First-principles data

Q: What does transition-state theory on rev-vdW-DF2//r²SCAN+rVV10 give for MoO2Cl2 adsorbed on a full inhibitor layer of (dimethylamino)dimethyl(3,3,3-trifluoropropyl)silane (bound by SiMe2(C2H4CF3)(NMe2) → SiC7H15NF3* + ½ H2; 2.0 per nm²) on bare Mo(110) (1.54 nm² cell) (remark: not checked against measurements; the adsorbed precursor is ionized, so this holds only at about one per cell; with estimated vibrations)?
A: The Arrhenius activation energy of molecular desorption (400 °C) is 0.56 eV, the log10 of the rate constant of molecular desorption in s⁻¹ (250 °C) is 11.0, the log10 of the rate constant of molecular desorption in s⁻¹ (400 °C) is 12.2 and the log10 of the rate constant of molecular desorption in s⁻¹ (550 °C) is 13.0.